hexagonal KHgSb (space group No. 187) by r²SCAN+rVV10 => volume 34.3 Å^3/atom
K2GeO3 (space group Cmc21) by PBEsol => maximum longitudinal piezoelectric stress coefficient 0.27 C/m2, maximum longitudinal piezoelectric coefficient d33 5.2 pC/N, largest g33 over all crystal orientations 82.2 mV m/N, highest piezoelectric charge constant in shear 7.5 pC/N, hydrostatic piezoelectric charge coefficient 0.7 pC/N, maximum thickness-mode coupling k_t² for longitudinal bulk acoustic waves 1.4 %
rhombohedral Li2YReO6 (space group No. 146) by r²SCAN => high-frequency dielectric constant 4.80, frequency of the lowest Γ-point optical mode 145 1/cm, max. Gamma-point phonon frequency (incl. LO/TO splitting) 869 1/cm, average frequency of the IR-active modes 188 1/cm
orthorhombic indium monoiodide (InI) (space group No. 63) by HSE06+D3 => net magnetization 0.00 μB/atom
tetragonal BaMnZnP2 (space group No. 119) by r²SCANh => volume 21.6 Å^3/atom
monoclinic MgGa2Ge2O8 (space group No. 14) by r²SCAN => net magnetization 0.00 μB/atom
tetragonal Co2NiAl4 (space group No. 123) by r²SCAN (remark: the magnetic order is undecided) => net magnetization 0.16 μB/atom
hexagonal CaIr3B4 (space group No. 176) by PBEsol => formation energy from the elements -0.39 eV atom⁻¹